The (11-20) surface plane of ZnCo₂ScGe₂ (P-3m1) (5.9 Å thick film) was studied in DFT-HSE06, where its work function equals 4.40 eV.
Within DFT-PBEsol, the (100) surface plane of GaAuMg₆ (I4/mmm) (12.3 Å thick film) is found to have a work function of 3.84 eV.
The (10-10) surface of MgSc2Pd3 (P-3m1) (11.9 Å film) was studied in DFT-PBEsol, where its work function equals 3.64 eV.
Within DFT-PBEsol, the (10-11) surface of Ni3Cu2 (R-3m) (6.4 Å film) is found to have a work function of 4.79 eV.
Within DFT-HSE06, the (100) surface of MoMn2B4 (Immm) (4.5 Å film) (remark: doubtful) is found to have a work function of 4.97 eV.
Within DFT-HSE06, the (110) surface of Ag2Cu3Al8 (Cmmm) (13.7 Å film) is found to have a work function of 4.30 eV.
The (110) surface plane of Bi₄Rh (P4/nbm) (19.9 Å thick film) was studied in DFT (LDA), where its work function equals 3.99 eV.
Within SG4, the (010) surface plane of ZnRh₂Y₂ (C2/c) (10.6 Å thick film) is found to have a work function of 3.23 eV.
A free-standing 2D crystal of antimony phosphide (P-1) (4 ML) was studied in HSE06+D3(BJ) (remark: doubtful), where its work function equals 4.51 eV.
Within DFT-r2SCAN, the (110) surface plane of Al₄Ni₂RhIr (P4/mmm) (8.3 Å thick film) is found to have a work function of 4.88 eV.
Within DFT-HSE06, the (001) surface plane of Ga₂Ti₃N (P4₁32) (8.5 Å thick film) is found to have a work function of 3.78 eV.
Within DFT-PBEsol, the (111) surface plane of In₂Ni₆C (Fm-3m) (4.3 Å thick film) is found to have a work function of 4.95 eV.